Calculated properties

Crystal  Space group  Functional  Volume [Å³ per atom]
CaYZn4  Immm  MACE-MPA-0 (machine-learned potential)  21